r2SCAN run on HfZrO4 (Pc), La on Zr's site next to N on O's site, polar orthorhombic phase, Hf and Zr in alternate (001) planes, charge +2, at a 3-fold site of O, C1 symmetry, local vibrational mode: the only one finished: mode kinetic energy fraction on the defect N = 0.65, fractional contribution to the mode's kinetic energy from the larger contributor of 2 oxygen atoms 1.47 Å from the defect's nitrogen = 0.19, fractional contribution to the mode's kinetic energy from the smaller contributor of 2 oxygen atoms 1.47 Å from the defect's nitrogen = 0.14